First-principles data

At the ωB97M-V//r2SCAN+rVV10 level, the reaction RuCp2 → Ru(C5H5)* + C5H5* (RuCp2 = bis(cyclopentadienyl)ruthenium) on bare amorphous HfO₂ surface (1.19 nm² of surface per supercell) (remark: not checked against measurements; one patch of a glass that a learned potential made) shows a reaction energy with the products still adsorbed, referenced to the separated reactants of -0.92 eV.